{"compound": "Re₂GaAlSi₂", "space_group": "Pmma", "method": "r²SCAN", "density [g/cc]": 10.74, "energy above the convex hull of competing phases [meV per atom]": 7, "E_coh [eV/atom]": 5.57}
{"compound": "Cd2Si3Se8", "space_group": "P-4", "system": "(001) surface", "method": "r²SCAN", "remark": "may be polar", "surface energy [J/m²]": 0.88}
{"compound": "Ta₅In₂C₄", "space_group": "P3̄m1", "system": "NM calculation", "method": "r²SCAN", "calculated energy band gap [eV]": 0.00}
{"compound": "Ba₃In₂P₄", "space_group": "C2/c", "method": "HSEsol", "calculated energy band gap [eV]": 1.76}
{"compound": "NaLiRh₅CuAu₄In₂₀", "space_group": "Cm", "system": "(100) facet", "method": "RPBE", "hydrogen adsorption energy calculated with the RPBE functional [eV]": -0.06, "OH adsorption energy (RPBE) [eV]": -0.48, "E_ads(H) − E_ads(OH) (RPBE) [eV]": 0.42}
{"compound": "Zn₂SbI", "space_group": "I4̄2d", "system": "Hᵢ", "method": "the study of a defect (r²SCAN+rVV10, against HSE06's band edges)", "defect formation energy E_f (EF at midgap, most favorable chemical potentials) [eV]": 1.56}
{"compound": "AgIn₂₃Sb₈S₄₈", "space_group": "Pm", "method": "HSEsol", "cell volume per atom [A^3/atom]": 23.5}
{"compound": "NiB", "space_group": "P6₃/mmc", "system": "(213̄0) facet, NM calculation", "method": "PBEsol", "remark": "perhaps lowered by a distortion", "surface energy [J/m²]": 0.93}
{"compound": "Ag₃AuSiO₄", "space_group": "P1̄", "method": "r²SCAN", "density [g/cc]": 7.70, "energy above the convex hull of competing phases [meV per atom]": 45, "E_coh [eV/atom]": 4.17}
{"compound": "double perovskite Ca₂GdTaO₆", "method": "r²SCAN", "density [g/cc]": 6.43, "energy above the convex hull of competing phases [meV per atom]": 15, "E_coh [eV/atom]": 6.73}
{"compound": "BaAg₃Sb₂", "space_group": "C2/m", "method": "r²SCAN+rVV10", "density [g/cc]": 7.63, "energy above the convex hull of competing phases [meV per atom]": 28, "E_coh [eV/atom]": 3.35, "total density of states (TDOS) at EF [per eV per atom]": 0.22}
{"compound": "LiCaLaWO6", "space_group": "P21", "method": "r²SCAN", "bulk modulus [GPa]": 110}